First-principles data

BaS (F-43m) / PBE+D3(BJ) / calculated VBM–CBM gap 2.83 eV; vs measured: BaS (Fm-3m): band gap = 3.78 eV
cubic Mo-Rh compound MoRh$_{3}$ (Pm$\bar{3}$m) / DFT-PBEsol / calculated VBM–CBM gap 0.00 eV
tetragonal GeSi$_{5}$ (I$\bar{4}$m2) / GW (G0W0@PBE) / calculated VBM–CBM gap 1.02 eV
lithium indium chloride (LiInCl$_{4}$), freestanding sheet / PBE+D3(BJ) / calculated VBM–CBM gap 3.43 eV
tetragonal AuSbS$_{2}$ (P4mm), -1.2% uniaxial deformation along [110] / r2SCAN+D3(BJ) / calculated VBM–CBM gap 0.00 eV
Hf2GaAl (Cmmm) / DFT (r2SCAN) / calculated VBM–CBM gap 0.00 eV
cubic calcium titanate, -1% biaxial strain parallel to (001) / GW (G0W0@PBE) / calculated VBM–CBM gap 3.32 eV; vs measured: CaTiO3 (Pnma): band gap = 3.4 eV (n-type)
TiSiTe, freestanding sheet, constrained to the ZrSiTe lattice / WC / calculated VBM–CBM gap 0.00 eV
tetragonal barium silver selenide (BaAg$_{2}$Se$_{2}$) (I4/mmm), -1% biaxial strain parallel to (001) / HSE06@PBE / calculated VBM–CBM gap 1.56 eV
orthorhombic ordered Hf$_{0.25}$Ti$_{0.75}$O$_{2}$ (Immm), -0.75% uniaxial deformation along [010] / DFT-PBE / calculated VBM–CBM gap 1.99 eV
orthorhombic HfSn$_{2}$GeO$_{8}$ (Pmmm) / DFT-PBE / calculated VBM–CBM gap 1.08 eV
rhombohedral Sn$_{2}$SO$_{3}$ (R$\bar{3}$m) / hybrid DFT (HSE06) / calculated VBM–CBM gap 3.12 eV
rhombohedral In$_{4}$Al$_{3}$P$_{3}$As$_{4}$ (R3m), -1% biaxial strain parallel to (0001) / DFT (r2SCAN) / calculated VBM–CBM gap 0.98 eV
monoclinic ordered WS$_{1.25}$Se$_{0.75}$ (Pm), -1% biaxial strain parallel to (001) / HSE06@PBE / calculated VBM–CBM gap 1.32 eV
trigonal ordered Sn$_{1.5}$Si$_{0.5}$Pb (P3m1), constrained to the Sn$_{3}$Ge$_{2}$Si lattice / DFT (LDA) / calculated VBM–CBM gap 0.00 eV
trigonal Na$_{2}$SO (P31m) / DFT-PBE / calculated VBM–CBM gap 1.06 eV